DFT results

| Crystal | System | Method | Remark | Result |
|---|---|---|---|---|
| α-cristobalite SiO2(101) terminated by 4.9 non-geminal single silanol groups per nm² | reaction O-MoCl4* + H2O2 → O-MoCl3(OOH)* + HCl (co-reactant's ligand exchange; following O-H* + MoCl5 → O-MoCl4* + HCl; the grafted Mo is bonded to one O of the surface), cell cross-section 1.63 nm² parallel to the surface | HSE06-D3(BJ)//r2SCAN+rVV10 | not checked against measurements | adsorption energy before reaction (negative if bound) -0.94 eV; reaction energy (from the separated reactants to the separated products, at the best site found) -0.21 eV |
| LiF(100) | ligand transfer F* + CH3COCl → Cl* + CH3COF, which hands Cl to a top Li atom (originally bonded to 5 F), 1.18 nm² cell | r2SCAN+rVV10 | not checked against measurements | adsorption energy before reaction (negative if bound) -0.42 eV; reaction energy (from the separated reactants to the separated products) 0.13 eV; reaction energy (from the separated reactants to the adsorbed products, before desorption) -0.39 eV; desorption energy of the gaseous product 0.52 eV |
| fluorinated α-Al2O3 (0001) surface with an F coverage of 10.2 nm⁻² | ligand transfer F* + HBr → Br* + HF, which hands Br to a top Al atom (originally bonded to 2 O and 2 F), simulation cell with a 1.37 nm² cross-section parallel to the surface | r2SCAN+rVV10 | not checked against measurements; the starting site has a lower form | adsorption energy before reaction (negative if bound) -0.40 eV; reaction energy (from the separated reactants to the separated products) 0.20 eV |
| (-111) surface of monoclinic HfO2, hydroxylated with 2.3 terminal and 2.3 bridging OH per nm² | reaction O-H* + TiI4 → O-TiI3* + HI (first ligand exchange), calculated in a cell of 1.31 square nanometers | HSE06-D3(BJ)//r2SCAN+rVV10 | not checked against measurements | adsorption energy before reaction (negative if bound) -2.43 eV; reaction energy (from the separated reactants to the separated products) -2.07 eV; reaction energy (from the separated reactants to the separated products, at the best site found) -2.13 eV; reaction energy (from the separated reactants to the adsorbed products, before desorption) -2.98 eV; desorption energy of the gaseous product 0.91 eV |
| pristine wurtzite ZnO(10-10) | reaction SiH2(NEt2)2 → SiH2(NEt2)* + NEt2* (dissociative adsorption), cell cross-section 1.34 nm² parallel to the surface | RPBE//r2SCAN+rVV10 | not checked against measurements | adsorption energy before reaction (negative if bound) -0.22 eV; reaction energy (from the separated reactants to the product) -0.04 eV; reaction energy (from the separated reactants to the product, at the best site found) 0.19 eV |
| otherwise H-terminated Ge(001)-(2×1) | reaction Si(SiH3)4(g) → Si(SiH3)3* + SiH3* (dissociative adsorption) at the two atoms of one dimer (bare Ge and bare Ge), cell cross-section 2.56 nm² parallel to the surface | r2SCAN+rVV10 | not checked against measurements | adsorption energy before reaction (negative if bound) -0.61 eV; reaction energy (from the separated reactants to the product) -2.28 eV |
| bare RuO2(110) | etch step SF6(g) → 2 F (each on 1 Ru) + SF4 (near the surface, with no covalent bond to it) (SF6 breaking its S-F bond), 1.18 nm² cell | r2SCAN+rVV10 | not checked against measurements; r2SCAN+rVV10's magnetism here may be an artefact | adsorption energy before reaction (negative if bound) -0.59 eV; reaction energy (from the separated reactants to the product) -1.71 eV |
| GaN(0001) at θ(Cl) = 0.75 ML with respect to top-layer Ga | etch step *GaCl + HF(g) → *GaCl-F + H (on 1 N) (HF splitting its H-F bond), initial first coordination shell of one Ga: N at 1.94, 1.95, 1.97 Å and Cl at 2.17 Å, in-plane cell area 1.05 nm² | ωB97M-V//r2SCAN+rVV10 | not checked against measurements; the polar slab has an unscreened field | adsorption energy before reaction (negative if bound) -0.43 eV; reaction energy (from the separated reactants to the product) 0.47 eV |
| Si(100)-(2×1):H (one H per dimer atom) | reaction Si-H* + GaMe3 → Si-Me* + GaHMe2 (ligand's swap with surface hydrogen), calculated in a cell of 1.18 square nanometers | HSE06-D3(BJ)//r2SCAN+rVV10 with a ωB97M-V cluster correction | not checked against measurements | adsorption energy before reaction (negative if bound) -0.48 eV; reaction energy (from the separated reactants to the separated products) -0.10 eV; reaction energy (from the separated reactants to the adsorbed products, before desorption) -0.61 eV; desorption energy of the gaseous product 0.51 eV |
| otherwise clean InN(10-10) | reaction H2O(g) + H* → OH* + H2(g) (exchange with a surface group; the molecule's H atom bonds to the surface group's H atom, and the rest of the molecule stays on the surface) at a surface In atom, 1.61 nm² cell | r2SCAN+rVV10 | not checked against measurements | adsorption energy before reaction (negative if bound) -0.92 eV; reaction energy (from the separated reactants to the separated products) -0.40 eV; reaction energy (from the separated reactants to the adsorbed products, before desorption) -0.49 eV; desorption energy of the gaseous product 0.10 eV |
| β-phase Ga2O3(010) surface after hydroxylation, with areal densities of 5.8 nm⁻² for terminal OH and 5.8 nm⁻² for bridging OH | reaction O-H* + GaMe2Cl → O-GaMeCl* + CH4 (first ligand exchange), cell cross-section 1.37 nm² parallel to the surface | RPBE//r2SCAN+rVV10 | not checked against measurements | adsorption energy before reaction (negative if bound) -0.26 eV; reaction energy (from the separated reactants to the separated products) -0.80 eV; reaction energy (from the separated reactants to the separated products, at the best site found) -1.22 eV; reaction energy (from the separated reactants to the adsorbed products, before desorption) -0.72 eV; desorption energy of the gaseous product -0.08 eV |
| (2×1) Si0.5Ge0.5(100) with one hydrogen atom chemisorbed on each atom of the surface dimers | etch step (*Ge)(*Si)(*SiH)GeF + HF(g) → (*Ge)(*Si)GeF2 + *SiH2 (HF breaking the Ge-Si dimer bond), initial Ge coordination: F 1.77, Si 2.40, Si 2.46, Ge 2.44 Å, 2.46 Å bond broken, cell area 1.22 nm² | HSE06-D3(BJ)//r2SCAN+rVV10 with a ωB97M-V cluster correction | not checked against measurements; one random arrangement of the alloy | adsorption energy before reaction (negative if bound) -0.50 eV; reaction energy (from the separated reactants to the product) -0.77 eV |
| hydroxylated cubic bixbyite In2O3(111) with 3.4 bridging OH groups per nm² | reaction OH* + EtOH → OEt* + H2O (surface group's replacement), cell cross-section 1.78 nm² parallel to the surface | HSE06-D3(BJ)//r2SCAN+rVV10 | not checked against measurements | adsorption energy before reaction (negative if bound) -1.26 eV; reaction energy (from the separated reactants to the separated products) -0.19 eV; reaction energy (from the separated reactants to the adsorbed products, before desorption) -0.96 eV; desorption energy of the gaseous product 0.77 eV |
| β-Si3N4(0001) terminated with 6.0 NH2 and 6.0 NH groups per nm² | reaction N-Si(SiCl3)Cl2* + N2H4 → N-Si(SiCl3)Cl(NHNH2)* + HCl (co-reactant's ligand exchange; following N-H* + Si2Cl6 → N-Si(SiCl3)Cl2* + HCl; the grafted Si is bonded to one NH of the surface; SiCl3 = trichlorosilyl), cell cross-section 1.50 nm² parallel to the surface | HSE06-D3(BJ)//r2SCAN+rVV10 | not checked against measurements | adsorption energy before reaction (negative if bound) -0.72 eV; reaction energy (from the separated reactants to the separated products) 0.40 eV; reaction energy (from the separated reactants to the separated products, at the best site found) 0.22 eV; reaction energy (from the separated reactants to the adsorbed products, before desorption) -0.67 eV; desorption energy of the gaseous product 1.07 eV |
| (110)-oriented rutile TiO2 with a bare surface | etch step SF6(g) → F (on 1 Ti) + SF5 (on 1 O) (SF6 breaking its S-F bond), simulation cell with a 1.15 nm² cross-section parallel to the surface | HSE06-D3(BJ)//r2SCAN+rVV10 | not checked against measurements; sensitive to the slab's thickness | adsorption energy before reaction (negative if bound) -0.43 eV; reaction energy (from the separated reactants to the product) -1.62 eV |
| adsorbate-free GaAs(110) | reaction CBr4(g) → CBr3* + Br* (dissociative adsorption; CBr3 goes to the As atom and Br to the Ga atom) at two top atoms that face each other across a trough (bare Ga and bare As), cell cross-section 1.35 nm² parallel to the surface | RPBE//r2SCAN+rVV10 | not checked against measurements | adsorption energy before reaction (negative if bound) 0.41 eV; reaction energy (from the separated reactants to the product) -0.29 eV |
| 3C-SiC(001)-2×1 with H on all other surface sites | reaction Al(CH3)3(g) → Al(CH3)2* + CH3* (dissociative adsorption) at the two atoms of one dimer (bare Si and bare Si), cell cross-section 1.52 nm² parallel to the surface | rev-vdW-DF2//r2SCAN+rVV10 | not checked against measurements | adsorption energy before reaction (negative if bound) -1.02 eV; reaction energy (from the separated reactants to the product) -3.07 eV |
| hydrogen-terminated AlN(000-1) surface | reaction GaH(g) + H* → GaH2* (insertion in a surface bond) at a surface N atom, 0.75 ML H coverage, 1.00 nm² surface cell | RPBE//r2SCAN+rVV10 | not checked against measurements | adsorption energy before reaction (negative if bound) -0.81 eV; reaction energy (from the separated reactants to the product) -0.92 eV |
| Ni (111) surface, no adsorbates | etch step CHF3(g) → CHF2 (on 1 Ni) + F (on 3 Ni) (CHF3 breaking its C-F bond), simulation cell with a 0.83 nm² cross-section parallel to the surface | rev-vdW-DF2//r2SCAN+rVV10 | not checked against measurements | adsorption energy before reaction (negative if bound) -0.13 eV; reaction energy (from the separated reactants to the product) -0.06 eV |
| adsorbate-free GaN(10-10) with one Mg incorporated in the top layer at the closest like site not bonded to the reaction center | reaction Ga(CH3)3(g) → Ga(CH3)2* + CH3* (dissociative adsorption; Ga(CH3)2 goes to the N atom and CH3 to the Ga atom) at two bonded surface atoms (bare Ga and bare N), cell cross-section 1.32 nm² parallel to the surface | RPBE//r2SCAN+rVV10 | not checked against measurements | adsorption energy before reaction (negative if bound) -0.43 eV; reaction energy (from the separated reactants to the product) -1.08 eV |
| θ-phase TaN(0001) with one monolayer of NH occupying the lattice sites of the next N layer | reaction N-H* + Ta(NtBu)(NEtMe)3 → N-Ta(NtBu)(NEtMe)2* + HNEtMe (first ligand exchange), cell cross-section 0.89 nm² parallel to the surface | r2SCAN+rVV10 | not checked against measurements; its electronic state is in doubt | adsorption energy before reaction (negative if bound) -1.42 eV; reaction energy (from the separated reactants to the separated products) -0.48 eV; reaction energy (from the separated reactants to the separated products, at the best site found) -1.46 eV; reaction energy (from the separated reactants to the adsorbed products, before desorption) -0.41 eV |
| bare InAs(111)B-(2×2) | reaction H2O(g) → OH* + H* (dissociative adsorption) at two atoms of one trimer (bare As and bare As), cell cross-section 1.92 nm² parallel to the surface | HSE06-D3(BJ)//r2SCAN+rVV10 | not checked against measurements | adsorption energy before reaction (negative if bound) -0.29 eV; reaction energy (from the separated reactants to the product) 0.47 eV |
| otherwise bare GaSb(110) | reaction AsH2C(CH3)3(g) + Cl* → AsHC(CH3)3* + HCl(g) (exchange with a surface group; the molecule's H atom bonds to the surface group's Cl atom, and the rest of the molecule stays on the surface) at a surface Ga atom, next to an H-covered Sb atom, in-plane cell area 1.58 nm² | HSE06-D3(BJ)//r2SCAN+rVV10 | not checked against measurements | adsorption energy before reaction (negative if bound) -1.48 eV; reaction energy (from the separated reactants to the separated products) 0.24 eV; reaction energy (from the separated reactants to the adsorbed products, before desorption) -0.34 eV; desorption energy of the gaseous product 0.58 eV |
| bare Al(111) | reaction SiHMe3 → SiMe3* + H* (dissociative adsorption), 1.10 nm² cell | RPBE//r2SCAN+rVV10 | not checked against measurements | adsorption energy before reaction (negative if bound) 0.17 eV; reaction energy (from the separated reactants to the product) 0.86 eV |